Computed values

DFT-HSE06 gives Hf_Zr–Oᵢ in baddeleyite (ZrO₂) (charge +1, spin 1/2, about C1 symmetry, nucleus: Zr with 8 O at 2.10 to 2.30 Å, 2.19 Å from the atom with the most spin) (remark: this charge is never the stable one; the isotropic part lacks core polarization) a ⁹¹Zr anisotropic hyperfine coupling constant b (A∥ = a + 2b) of -0.29 MHz.

DFT-HSE06 gives the point defect Cᵢ in ordered Ga₀.₂₅Al₀.₇₅P (space group #215) (an ordered alloy) (remark: a lower state may be missing; a charge may not be stable; this method missed its lab check) a maximum stable charge state of 2 e and a lowest stable charge state of -2 e.